When CrIr (Pmma) is calculated with r²SCAN (remark: doubtful), the mean Fermi velocity is 3.818 10⁵ m/s.
When Ag2 La3 Sr1 Zn2 (Cm, #8) is calculated with vdW-DF2, the density of states within about 0.4 eV of the Fermi level is 0.963 states/eV per atom.
When Ba3 La1 O8 Ru1 Zn1 (Amm2, #38) is calculated with r²SCAN, the net magnetic moment is 0.21 μB/atom.
When La1 P2 Rh2 (Fmmm, #69) is calculated with r²SCAN+SOC, the density of states within about 0.4 eV of the Fermi level is 0.384 states/eV per atom.
We ran HSE06 on a Ga atom occupying an In lattice site (Ga_{In}) (site 1 of 2) in In1 Sb1 (Cmcm, #63) (8.33% Ga) (remark: doubtful: the k-mesh, or the interpolation on it, may be too coarse) and found that its density of states within about 0.4 eV of the Fermi level is 0.312 states/eV per atom.
We ran r²SCAN+SOC on Mo1 Nb2 Zn1 (P4/mmm, #123) and found that its calculated band gap is 0.00 eV.
We ran PET-OMAD-S (machine-learned potential) on Al1 In1 O8 W2 (Pmmm, #47) and found that its elastic Debye temperature is 469.9 K.
When the Co3 Cu1 Pt4 (110) surface (P4/mmm, #123) (5.7 Å film) is calculated with GGA-PBEsol, the work function is 5.28 eV.
We ran GGA-PBEsol on the (010) surface of RbCl2F (Cm) (6.9 Å film) and found that its surface energy is 0.12 J/m2.
When the (11-20) surface of HfAuAl (P-6m2) (6.6 Å film) is calculated with MS1, the density of states within about 0.2 eV of the Fermi level is 0.745 states/eV per atom.
When a sheet of Br1 Co1 S1 (C2/m, #12) (2 layers) is calculated with LDA, the cleavage energy is 0.29 J/m2.
When a Br atom occupying a Te lattice site (Br_{Te}) in Sc7 Te1 (Cmcm, #63) (1 in 4) is calculated with r²SCAN+rVV10, the substitution energy is 0.49 eV.